{"compound": "a shorted capacitor of wurtzite Al0.67Sc0.33N (0001) between Mo(110) electrodes", "system": "8 cation planes thick, ordered alloy with zigzag chains of the rarer cation, bcc Mo strained to fit the film, abrupt single-domain model, planes counted from the interface that the polarization points away from", "method": "r²SCAN+rVV10", "remark": "not checked against measurements", "local density of states at the Fermi energy in cation plane 7 [per eV per cation]": 0.012, "local density of states at the Fermi energy in cation plane 8 [per eV per cation]": 0.056}
{"compound": "MFM capacitor at 0 V (ferroelectric: tetragonal P4mm KNbO3 (001), both electrodes: Ag (001))", "system": "17 cation planes thick, ending in KO, fcc Ag strained to fit the film, abrupt single-domain model, planes counted from the interface that the polarization points away from", "method": "r²SCAN+rVV10", "remark": "not checked against measurements", "local density of states at the Fermi energy in cation plane 7 [per eV per cation]": 0.00016, "local density of states at the Fermi energy in cation plane 8 [per eV per cation]": 5.3e-05, "local density of states at the Fermi energy in cation plane 9 [per eV per cation]": 2.5e-05, "local density of states at the Fermi energy in cation plane 10 [per eV per cation]": 1.8e-05, "local density of states at the Fermi energy in cation plane 11 [per eV per cation]": 3.3e-06, "local density of states at the Fermi energy in cation plane 12 [per eV per cation]": 9.2e-05}
{"compound": "Mo/o-Hf0.5Zr0.5O2/Mo stack in short circuit ((001)-oriented Pca2_1 film, (110)-oriented metal)", "system": "8 cation planes thick, ordered alloy, bcc Mo strained to fit the film, abrupt single-domain model, polarization counted from cubic fluorite, with La in place of all the outermost cations and 1/2 O removed for each outermost cation at its top interface, polarized away from the top interface, planes counted from the interface that the polarization points away from", "method": "r²SCAN+rVV10", "remark": "not checked against measurements", "local density of states at the Fermi energy in cation plane 7 [per eV per cation]": 0.0072, "local density of states at the Fermi energy in cation plane 8 [per eV per cation]": 0.16}
{"compound": "Ta(110)/wz-AlN(0001)/Ta(110) heterostructure under short-circuit conditions", "system": "8 cation planes thick, bcc Ta strained to fit the film, abrupt single-domain model, planes counted from the interface that the polarization points away from", "method": "r²SCAN+rVV10", "remark": "not checked against measurements", "local density of states at the Fermi energy in cation plane 7 [per eV per cation]": 0.0035, "local density of states at the Fermi energy in cation plane 8 [per eV per cation]": 0.019}
{"compound": "Mo/o-HfO2/Mo stack in short circuit ((001)-oriented Pca2_1 film, (110)-oriented metal)", "system": "8 cation planes thick, bcc Mo strained to fit the film, abrupt single-domain model, polarization counted from cubic fluorite, planes counted from the interface that the polarization points away from", "method": "r²SCAN+rVV10", "remark": "not checked against measurements", "local density of states at the Fermi energy in cation plane 7 [per eV per cation]": 0.0079, "local density of states at the Fermi energy in cation plane 8 [per eV per cation]": 0.19}
{"compound": "(001)-oriented SrRuO3/P4mm-PbTiO3/SrRuO3 heterostructure with SrO-terminated electrodes under short-circuit boundary conditions", "system": "abrupt interfaces, cubic perovskite SrRuO3 strained to match a single-domain, TiO2-terminated film of 17 cation planes, biaxial film strain -1%, planes numbered from the film face carrying negative bound charge", "method": "r²SCAN+rVV10", "remark": "not checked against measurements", "local density of states at the Fermi energy in cation plane 7 [per eV per cation]": 2.2e-07, "local density of states at the Fermi energy in cation plane 8 [per eV per cation]": 2e-07, "local density of states at the Fermi energy in cation plane 9 [per eV per cation]": 2.8e-07, "local density of states at the Fermi energy in cation plane 10 [per eV per cation]": 1.7e-06, "local density of states at the Fermi energy in cation plane 11 [per eV per cation]": 5.1e-06, "local density of states at the Fermi energy in cation plane 12 [per eV per cation]": 1.6e-05}
{"compound": "Al(111)/wz-Al0.67Sc0.33N(0001)/Al(111) heterostructure under short-circuit conditions", "system": "8 cation planes thick, ordered alloy with zigzag chains of the rarer cation, fcc Al strained to fit the film, abrupt single-domain model, with 1/3 N removed for each outermost cation at its top interface, polarized toward the top interface, planes counted from the interface that the polarization points away from", "method": "r²SCAN+rVV10", "remark": "not checked against measurements; an electrode reconstructed", "local density of states at the Fermi energy in cation plane 7 [per eV per cation]": 0.033, "local density of states at the Fermi energy in cation plane 8 [per eV per cation]": 0.13}
{"compound": "wurtzite Al0.67Sc0.33N(0001) thin film sandwiched between TiN(001) electrodes under short-circuit conditions", "system": "film thickness: 8 cation planes, alloy order: zigzag minority-cation chains, electrodes: rock-salt TiN strained to the film, interfaces: abrupt, single domain, plane order: tail to head of P", "method": "r²SCAN+rVV10", "remark": "not checked against measurements; the electrode is strained by up to 5.6%", "local density of states at the Fermi energy in cation plane 7 [per eV per cation]": 0.0097, "local density of states at the Fermi energy in cation plane 8 [per eV per cation]": 0.066}
{"compound": "Ir/o-Hf0.5Zr0.5O2/Ir stack in short circuit ((001)-oriented Pca2_1 film, (110)-oriented metal)", "system": "8 cation planes thick, ordered alloy, fcc Ir strained to fit the film, abrupt single-domain model, polarization counted from cubic fluorite, polarized from bottom to top, with one O moved from the film's outermost layer into the electrode at the bottom interface, one per 79 Å², neutral cell, planes counted from the interface that the polarization points away from", "method": "r²SCAN+rVV10", "remark": "not checked against measurements", "local density of states at the Fermi energy in cation plane 7 [per eV per cation]": 0.0051, "local density of states at the Fermi energy in cation plane 8 [per eV per cation]": 0.095}
{"compound": "short-circuited capacitor of tetragonal P4mm PbTiO3(001) with Ir-terminated IrAl(001) electrodes", "system": "17-cation-layer film, PbO termination, CsCl-structured IrAl strained to the film lattice, abrupt monodomain model, polarization pointing from the first layer to the last", "method": "r²SCAN+rVV10", "remark": "not checked against measurements; the electrode is strained by up to 8.3%", "local density of states at the Fermi energy in cation plane 7 [per eV per cation]": 5.8e-06, "local density of states at the Fermi energy in cation plane 8 [per eV per cation]": 1.7e-06, "local density of states at the Fermi energy in cation plane 9 [per eV per cation]": 4e-07, "local density of states at the Fermi energy in cation plane 10 [per eV per cation]": 1.5e-06, "local density of states at the Fermi energy in cation plane 11 [per eV per cation]": 1.6e-06, "local density of states at the Fermi energy in cation plane 12 [per eV per cation]": 3.7e-05}
{"compound": "short-circuited capacitor of tetragonal P4mm BaTiO3(001) with Rh-terminated RhAl(001) electrodes", "system": "16 cation planes thick, ending in TiO2 below and BaO above, CsCl-type RhAl strained to fit the film, abrupt single-domain model, polarized toward the top interface, reached by spontaneous reversal from the opposite polarity, planes counted from the interface that the polarization points away from", "method": "r²SCAN+rVV10", "remark": "not checked against measurements; the electrode is strained by up to 5.7%", "local density of states at the Fermi energy in cation plane 7 [per eV per cation]": 3.5e-05, "local density of states at the Fermi energy in cation plane 8 [per eV per cation]": 4.2e-07, "local density of states at the Fermi energy in cation plane 9 [per eV per cation]": 6.8e-06, "local density of states at the Fermi energy in cation plane 10 [per eV per cation]": 1.4e-07, "local density of states at the Fermi energy in cation plane 11 [per eV per cation]": 6.5e-05, "local density of states at the Fermi energy in cation plane 12 [per eV per cation]": 4.6e-06}
{"compound": "W(110)/wz-AlN(0001)/W(110) heterostructure under short-circuit conditions", "system": "12 cation planes thick, bcc W strained to fit the film, abrupt single-domain model, planes counted from the interface that the polarization points away from", "method": "r²SCAN+rVV10", "remark": "not checked against measurements", "local density of states at the Fermi energy in cation plane 7 [per eV per cation]": 6.8e-07, "local density of states at the Fermi energy in cation plane 8 [per eV per cation]": 4.8e-06, "local density of states at the Fermi energy in cation plane 9 [per eV per cation]": 4.2e-05, "local density of states at the Fermi energy in cation plane 10 [per eV per cation]": 0.00054, "local density of states at the Fermi energy in cation plane 11 [per eV per cation]": 0.0038, "local density of states at the Fermi energy in cation plane 12 [per eV per cation]": 0.021}
{"compound": "a shorted capacitor of polar (Pca21) Hf0.5Zr0.5O2 (001) between RuAl(110) electrodes", "system": "8 cation planes thick, ordered alloy, CsCl-type RuAl strained to fit the film, abrupt single-domain model, polarization counted from cubic fluorite, polarized from bottom to top, with one O moved from the film's outermost layer into the electrode at the top interface, one per 79 Å², neutral cell, planes counted from the interface that the polarization points away from", "method": "r²SCAN+rVV10", "remark": "not checked against measurements", "local density of states at the Fermi energy in cation plane 7 [per eV per cation]": 0.0047, "local density of states at the Fermi energy in cation plane 8 [per eV per cation]": 0.095}
{"compound": "wurtzite AlN(0001) thin film sandwiched between VN(110) electrodes under short-circuit conditions", "system": "abrupt monodomain MFM stack, film of 8 cation layers, rs-VN strained to its lattice, layers numbered from tail to head of P", "method": "r²SCAN+rVV10", "remark": "not checked against measurements; the electrode is strained by up to 7.3%; an electrode reconstructed", "local density of states at the Fermi energy in cation plane 7 [per eV per cation]": 0.0018, "local density of states at the Fermi energy in cation plane 8 [per eV per cation]": 0.0097}
{"compound": "Pt/o-Hf0.5Zr0.5O2/Pt stack in short circuit ((001)-oriented Pca2_1 film, (110)-oriented metal)", "system": "8 cation planes thick, ordered alloy, fcc Pt strained to fit the film, abrupt single-domain model, polarization counted from cubic fluorite, polarized from bottom to top, with one O vacancy in the outermost layer at the bottom interface, one per 79 Å², neutral cell, planes counted from the interface that the polarization points away from", "method": "r²SCAN+rVV10", "remark": "not checked against measurements; the electrode is strained by up to 5.7%; an electrode reconstructed", "local density of states at the Fermi energy in cation plane 7 [per eV per cation]": 0.0031, "local density of states at the Fermi energy in cation plane 8 [per eV per cation]": 0.039}
{"compound": "a shorted capacitor of wurtzite Al0.75Sc0.25N (0001) between Zr-ended ZrB2(0001) electrodes", "system": "8 cation planes thick, ordered alloy with zigzag chains of the rarer cation, AlB2-type ZrB2 strained to fit the film, abrupt single-domain model, planes counted from the interface that the polarization points away from", "method": "r²SCAN+rVV10", "remark": "not checked against measurements", "local density of states at the Fermi energy in cation plane 7 [per eV per cation]": 0.0076, "local density of states at the Fermi energy in cation plane 8 [per eV per cation]": 0.061}
{"compound": "zero-bias junction of FE Hf0.5Zr0.5O2(001) (Pca2_1) with Ti-terminated TiN(111) on both sides", "system": "8 cation planes thick, ordered alloy, rock-salt TiN strained to fit the film, abrupt single-domain model, polarization counted from cubic fluorite, with 1/6 O added for each outermost cation at its top interface, polarized away from the top interface, planes counted from the interface that the polarization points away from", "method": "r²SCAN+rVV10", "remark": "not checked against measurements; the film became distorted at an interface", "local density of states at the Fermi energy in cation plane 7 [per eV per cation]": 0.070, "local density of states at the Fermi energy in cation plane 8 [per eV per cation]": 0.36}
{"compound": "(001)-oriented SrNbO3/P4mm-PbTiO3/SrNbO3 heterostructure with SrO-terminated electrodes under short-circuit boundary conditions", "system": "17 cation planes thick, ending in TiO2, cubic perovskite SrNbO3 strained to fit the film, abrupt single-domain model, planes counted from the interface that the polarization points away from", "method": "r²SCAN+rVV10", "remark": "not checked against measurements", "local density of states at the Fermi energy in cation plane 7 [per eV per cation]": 0.30, "local density of states at the Fermi energy in cation plane 8 [per eV per cation]": 0.0045, "local density of states at the Fermi energy in cation plane 9 [per eV per cation]": 0.46, "local density of states at the Fermi energy in cation plane 10 [per eV per cation]": 0.0062, "local density of states at the Fermi energy in cation plane 11 [per eV per cation]": 0.65, "local density of states at the Fermi energy in cation plane 12 [per eV per cation]": 0.0090}
{"compound": "Ni(110)/wz-AlN(0001)/Ni(110) heterostructure under short-circuit conditions", "system": "thickness 8 cation planes, fcc-Ni strained in plane to the ferroelectric, atomically sharp interfaces, monodomain, plane index increasing along P", "method": "r²SCAN+rVV10", "remark": "not checked against measurements", "local density of states at the Fermi energy in cation plane 7 [per eV per cation]": 0.0052, "local density of states at the Fermi energy in cation plane 8 [per eV per cation]": 0.015}
{"compound": "a shorted capacitor of wurtzite Ga0.67Sc0.33N (0001) between Pt(111) electrodes", "system": "8 cation planes thick, ordered alloy with zigzag chains of the rarer cation, fcc Pt strained to fit the film, abrupt single-domain model, planes counted from the interface that the polarization points away from", "method": "r²SCAN+rVV10", "remark": "not checked against measurements", "local density of states at the Fermi energy in cation plane 7 [per eV per cation]": 0.016, "local density of states at the Fermi energy in cation plane 8 [per eV per cation]": 0.039}
{"compound": "MFM capacitor at 0 V (ferroelectric: tetragonal P4mm PbTiO3 (001), both electrodes: Pt (001))", "system": "17 cation planes thick, ending in PbO, fcc Pt strained to fit the film, single domain, with Ba in place of all the outermost cations at its top interface, polarized away from the top interface, planes counted from the interface that the polarization points away from", "method": "r²SCAN+rVV10", "remark": "not checked against measurements; an interface reacted", "local density of states at the Fermi energy in cation plane 7 [per eV per cation]": 3.8e-07, "local density of states at the Fermi energy in cation plane 8 [per eV per cation]": 4e-07, "local density of states at the Fermi energy in cation plane 9 [per eV per cation]": 4.2e-07, "local density of states at the Fermi energy in cation plane 10 [per eV per cation]": 1.4e-06, "local density of states at the Fermi energy in cation plane 11 [per eV per cation]": 4.5e-06, "local density of states at the Fermi energy in cation plane 12 [per eV per cation]": 2.3e-05}
{"compound": "(001)-oriented SrRuO3/P4mm-KNbO3/SrRuO3 heterostructure with RuO2-terminated electrodes under short-circuit boundary conditions", "system": "17 cation planes thick, ending in KO, cubic perovskite SrRuO3 strained to fit the film, abrupt single-domain model, planes counted from the interface that the polarization points away from", "method": "r²SCAN+rVV10", "remark": "not checked against measurements", "local density of states at the Fermi energy in cation plane 7 [per eV per cation]": 2.6e-06, "local density of states at the Fermi energy in cation plane 8 [per eV per cation]": 7.7e-06, "local density of states at the Fermi energy in cation plane 9 [per eV per cation]": 3.4e-07, "local density of states at the Fermi energy in cation plane 10 [per eV per cation]": 1.2e-05, "local density of states at the Fermi energy in cation plane 11 [per eV per cation]": 1.3e-06, "local density of states at the Fermi energy in cation plane 12 [per eV per cation]": 0.00021}
{"compound": "Ni(111)/wz-GaN(0001)/Ni(111) heterostructure under short-circuit conditions", "system": "thickness 8 cation planes, fcc-Ni strained in plane to the ferroelectric, atomically sharp interfaces, monodomain, plane index increasing along P", "method": "r²SCAN+rVV10", "remark": "not checked against measurements", "local density of states at the Fermi energy in cation plane 7 [per eV per cation]": 0.018, "local density of states at the Fermi energy in cation plane 8 [per eV per cation]": 0.046}
{"compound": "W/o-Hf0.5Zr0.5O2/W stack in short circuit ((001)-oriented Pca2_1 film, (110)-oriented metal)", "system": "8 cation planes thick, ordered alloy, bcc W strained to fit the film, abrupt single-domain model, polarization counted from cubic fluorite, with 1/2 F added for each outermost cation at its top interface, polarized toward the top interface, planes counted from the interface that the polarization points away from", "method": "r²SCAN+rVV10", "remark": "not checked against measurements", "local density of states at the Fermi energy in cation plane 7 [per eV per cation]": 0.0052, "local density of states at the Fermi energy in cation plane 8 [per eV per cation]": 0.13}
{"compound": "MFM capacitor at 0 V (ferroelectric: tetragonal P4mm PbTiO3 (001), both electrodes: Pd (001))", "system": "16 cation planes thick, ending in TiO2 below and PbO above, fcc Pd strained to fit the film, abrupt single-domain model, polarized away from the top interface, planes counted from the interface that the polarization points away from", "method": "r²SCAN+rVV10", "remark": "not checked against measurements", "local density of states at the Fermi energy in cation plane 7 [per eV per cation]": 8.5e-05, "local density of states at the Fermi energy in cation plane 8 [per eV per cation]": 3.3e-05, "local density of states at the Fermi energy in cation plane 9 [per eV per cation]": 1.2e-05, "local density of states at the Fermi energy in cation plane 10 [per eV per cation]": 4.4e-05, "local density of states at the Fermi energy in cation plane 11 [per eV per cation]": 5.6e-05, "local density of states at the Fermi energy in cation plane 12 [per eV per cation]": 0.00086}
{"compound": "(001)-oriented SrRuO3/P4mm-BaTiO3/SrRuO3 heterostructure with RuO2-terminated electrodes under short-circuit boundary conditions", "system": "21 cation planes thick, ending in BaO, cubic perovskite SrRuO3 strained to fit the film, abrupt single-domain model, planes counted from the interface that the polarization points away from", "method": "r²SCAN+rVV10", "remark": "not checked against measurements", "local density of states at the Fermi energy in cation plane 7 [per eV per cation]": 7.5e-07, "local density of states at the Fermi energy in cation plane 8 [per eV per cation]": 2.5e-06, "local density of states at the Fermi energy in cation plane 9 [per eV per cation]": 3.9e-08, "local density of states at the Fermi energy in cation plane 10 [per eV per cation]": 7.2e-08, "local density of states at the Fermi energy in cation plane 11 [per eV per cation]": 8.7e-09, "local density of states at the Fermi energy in cation plane 12 [per eV per cation]": 1e-06}
{"compound": "Pt(111)/wz-Al0.67Sc0.33N(0001)/Pt(111) heterostructure under short-circuit conditions", "system": "8 cation planes thick, ordered alloy with zigzag chains of the rarer cation, fcc Pt strained to fit the film, abrupt single-domain model, with 1/3 N added for each outermost cation at its top interface, polarized toward the top interface, planes counted from the interface that the polarization points away from", "method": "r²SCAN+rVV10", "remark": "not checked against measurements", "local density of states at the Fermi energy in cation plane 7 [per eV per cation]": 0.0026, "local density of states at the Fermi energy in cation plane 8 [per eV per cation]": 0.016}
{"compound": "(001)-oriented SrMoO3/P4mm-PbZr0.5Ti0.5O3/SrMoO3 heterostructure with MoO2-terminated electrodes under short-circuit boundary conditions", "system": "17 cation planes thick, ending in PbO, ordered alloy, cubic perovskite SrMoO3 strained to fit the film, abrupt single-domain model, planes counted from the interface that the polarization points away from", "method": "r²SCAN+rVV10", "remark": "not checked against measurements", "local density of states at the Fermi energy in cation plane 7 [per eV per cation]": 4e-06, "local density of states at the Fermi energy in cation plane 8 [per eV per cation]": 1.9e-05, "local density of states at the Fermi energy in cation plane 9 [per eV per cation]": 8.2e-05, "local density of states at the Fermi energy in cation plane 10 [per eV per cation]": 0.0015, "local density of states at the Fermi energy in cation plane 11 [per eV per cation]": 0.0021, "local density of states at the Fermi energy in cation plane 12 [per eV per cation]": 0.067}
{"compound": "a shorted capacitor of wurtzite AlN (0001) between Al-ended NiAl(001) electrodes", "system": "8 cation planes thick, CsCl-type NiAl strained to fit the film, abrupt single-domain model, planes counted from the interface that the polarization points away from", "method": "r²SCAN+rVV10", "remark": "not checked against measurements; the electrode is strained by up to 6.0%", "local density of states at the Fermi energy in cation plane 7 [per eV per cation]": 0.0054, "local density of states at the Fermi energy in cation plane 8 [per eV per cation]": 0.033}
{"compound": "MFM capacitor at 0 V (ferroelectric: tetragonal P4mm KNbO3 (001), both electrodes: Pd (001))", "system": "16 cation planes thick, ending in NbO2 below and KO above, fcc Pd strained to fit the film, abrupt single-domain model, polarized toward the top interface, planes counted from the interface that the polarization points away from", "method": "r²SCAN+rVV10", "remark": "not checked against measurements", "local density of states at the Fermi energy in cation plane 7 [per eV per cation]": 2.9e-05, "local density of states at the Fermi energy in cation plane 8 [per eV per cation]": 2.8e-07, "local density of states at the Fermi energy in cation plane 9 [per eV per cation]": 1.5e-05, "local density of states at the Fermi energy in cation plane 10 [per eV per cation]": 1.9e-07, "local density of states at the Fermi energy in cation plane 11 [per eV per cation]": 0.00015, "local density of states at the Fermi energy in cation plane 12 [per eV per cation]": 2.2e-06}
{"compound": "wurtzite Zn0.67Mg0.33O(0001) film sandwiched between N-terminated NbN(111) electrodes under short-circuit conditions", "system": "film thickness: 8 cation planes, alloy order: zigzag minority-cation chains, electrodes: rock-salt NbN strained to the film, interfaces: abrupt, single domain, plane order: tail to head of P", "method": "r²SCAN+rVV10", "remark": "not checked against measurements; an electrode reconstructed", "local density of states at the Fermi energy in cation plane 7 [per eV per cation]": 0.00061, "local density of states at the Fermi energy in cation plane 8 [per eV per cation]": 0.0096}
{"compound": "a shorted capacitor of wurtzite GaN (0001) between RhAl(110) electrodes", "system": "8 cation planes thick, CsCl-type RhAl strained to fit the film, abrupt single-domain model, planes counted from the interface that the polarization points away from", "method": "r²SCAN+rVV10", "remark": "not checked against measurements; the electrode is strained by up to 7.4%", "local density of states at the Fermi energy in cation plane 7 [per eV per cation]": 0.0091, "local density of states at the Fermi energy in cation plane 8 [per eV per cation]": 0.042}